Computed values

| formula | case | theory | remark | result |
|---|---|---|---|---|
| gaseous GaCp | name: (cyclopentadienyl)gallium | B2GP-PLYP-D3(BJ)//ωB97X-D3(BJ) | not checked against measurements | vertical ionization energy 8.86 eV; adiabatic ionization energy 8.17 eV |
| gaseous AlCl(SMe) | name: chloro(methanethiolato)aluminium | CCSD(T)//ωB97X-D3(BJ) | not checked against measurements | vertical ionization energy 8.16 eV; adiabatic ionization energy 7.25 eV; vertical electron affinity 1.60 eV; adiabatic electron affinity 2.12 eV; anion vertical detachment energy 2.54 eV |
| gaseous MgCp(NHMe) | name: (cyclopentadienyl)(methylamido)magnesium | PBE0-D3(BJ)//ωB97X-D3(BJ) | not checked against measurements | vertical ionization energy 7.38 eV; adiabatic ionization energy 7.16 eV |
| gaseous Nb(OH)2 | name: dihydroxoniobium | CCSD(T)//ωB97X-D3(BJ) | not checked against measurements | vertical ionization energy 7.22 eV; adiabatic ionization energy 7.17 eV |
| gaseous SiCl(OSiH3) | name: chloro(siloxo)silicon | ωB97M-V//ωB97X-D3(BJ) | not checked against measurements | vertical ionization energy 9.90 eV; adiabatic ionization energy 9.13 eV; vertical electron affinity 0.23 eV; adiabatic electron affinity 0.59 eV; anion vertical detachment energy 0.88 eV |
| gaseous HfH(NMe2)3 | name: tris(dimethylamido)hydridohafnium | r2SCAN-D4//ωB97X-D3(BJ) | not checked against measurements | vertical ionization energy 7.29 eV; adiabatic ionization energy 6.99 eV |
| gaseous TeF4 | name: tellurium tetrafluoride | B2GP-PLYP-D3(BJ)//ωB97X-D3(BJ) | not checked against measurements | vertical ionization energy 12.85 eV; adiabatic ionization energy 12.25 eV; vertical electron affinity 0.81 eV; anion vertical detachment energy 4.17 eV |
| gaseous Si(vinyl)4 | name: tetravinylsilane | B2GP-PLYP-D3(BJ)//ωB97X-D3(BJ) | not checked against measurements | vertical ionization energy 9.71 eV; adiabatic ionization energy (the cation is rearranged) 7.60 eV |
| gaseous Si(nPr)F3 | name: trifluoro(propyl)silane | B2GP-PLYP-D3(BJ)//ωB97X-D3(BJ) | not checked against measurements | vertical ionization energy 11.71 eV; adiabatic ionization energy 10.55 eV |
| gaseous ScH | name: scandium monohydride | r2SCAN-D4//ωB97X-D3(BJ) | not checked against measurements; a ground state's spin is unsure; not a one-electron transition, so may not be a spectrum's first strong band | vertical ionization energy 6.34 eV |
| gaseous Al(CH2tBu)Cl2 | name: dichloro(neopentyl)aluminium | r2SCAN-D4//ωB97X-D3(BJ) | this method's mean absolute error is over its lab check's limit | vertical ionization energy 9.63 eV |
| gaseous FeH2 | name: iron dihydride | B2GP-PLYP-D3(BJ)//ωB97X-D3(BJ) | not checked against measurements | vertical ionization energy 9.92 eV; adiabatic ionization energy (the cation is rearranged) 7.54 eV |